{"formula": "In2Ga2Sb3P", "sg": "R3m, #160", "case": "ε = +4.5% along [11-20], all other strain components zero", "xc": "PBE", "tension-positive uniaxial stress [GPa]": 2.958}
{"formula": "Hg8SeS4Te3", "sg": "Cmm2, #35", "xc": "PBEsol", "volume [A^3/atom]": 25.4}
{"formula": "Hf3ZrO8", "sg": "P-42m, #111", "case": "biaxially strained by -0.75% in the (001) plane", "xc": "PBE", "hole effective mass mh* harmonically averaged over directions [m₀]": 1.294, "E_strain [meV per atom]": 2.194, "average in-plane stress (σxx + σyy)/2 (tensile > 0) [GPa]": -4.176}
{"formula": "GeSi9", "sg": "I-4m2", "xc": "r2SCAN", "hole effective mass mh* harmonically averaged over directions [m₀]": 0.209}